Computed values

According to r2SCAN meta-GGA, In3Ga7Sn2 (P2/m) has an ωp of 7.15 eV, an rms Fermi velocity ⟨v_F²⟩^(1/2) of 10.2 ×10⁵ m/s, a ρ0λ product of 10.3 ×10⁻¹⁶ Ω m², a lowest plasma frequency ωp of 6.79 eV, an ωp,max of 7.37 eV and a ρλ along the most favorable axis of 9.79 ×10⁻¹⁶ Ω m².

At the r2SCAN meta-GGA level, V2FeRu (P4/mmm) shows an ωp of 4.43 eV, an rms Fermi velocity ⟨v_F²⟩^(1/2) of 3.07 ×10⁵ m/s, a ρ0λ product of 8.54 ×10⁻¹⁶ Ω m², a lowest plasma frequency ωp of 4.22 eV, an ωp,max of 4.53 eV and a ρλ along the most favorable axis of 8.20 ×10⁻¹⁶ Ω m².

According to r2SCAN meta-GGA, CuNi2Co3S8 (R3m) has an ωp of 2.25 eV, an rms Fermi velocity ⟨v_F²⟩^(1/2) of 2.33 ×10⁵ m/s, a ρ0λ product of 24.5 ×10⁻¹⁶ Ω m², a lowest plasma frequency ωp of 1.99 eV, an ωp,max of 2.36 eV and a ρλ along the most favorable axis of 21.6 ×10⁻¹⁶ Ω m².

According to r2SCAN meta-GGA, BiCoSe (Pmn2_1) has an ωp of 1.09 eV, an rms Fermi velocity ⟨v_F²⟩^(1/2) of 2.30 ×10⁵ m/s, a ρ0λ product of 101 ×10⁻¹⁶ Ω m², a lowest plasma frequency ωp of 0.82 eV, an ωp,max of 1.32 eV and a ρλ along the most favorable axis of 74.1 ×10⁻¹⁶ Ω m².

According to r2SCAN meta-GGA, In4Sn5Bi (P4/mmm) has an ωp of 8.14 eV, an rms Fermi velocity ⟨v_F²⟩^(1/2) of 12.1 ×10⁵ m/s, a ρ0λ product of 9.57 ×10⁻¹⁶ Ω m², a lowest plasma frequency ωp of 7.35 eV, an ωp,max of 8.51 eV and a ρλ along the most favorable axis of 8.48 ×10⁻¹⁶ Ω m².

According to r2SCAN meta-GGA, CaMg3 (Fm-3m) has an ωp of 5.09 eV, an rms Fermi velocity ⟨v_F²⟩^(1/2) of 7.41 ×10⁵ m/s and a ρ0λ product of 14.8 ×10⁻¹⁶ Ω m².

According to r2SCAN meta-GGA, CuAl2S4 (Fd-3m) has an ωp of 2.58 eV, an rms Fermi velocity ⟨v_F²⟩^(1/2) of 2.92 ×10⁵ m/s and a ρ0λ product of 22.8 ×10⁻¹⁶ Ω m².

According to r2SCAN meta-GGA, BaPt (P6_3/mmc) has an ωp of 2.32 eV, an rms Fermi velocity ⟨v_F²⟩^(1/2) of 5.13 ×10⁵ m/s, a ρ0λ product of 50.7 ×10⁻¹⁶ Ω m², a lowest plasma frequency ωp of 2.22 eV, an ωp,max of 2.51 eV and a ρλ along the most favorable axis of 48.8 ×10⁻¹⁶ Ω m².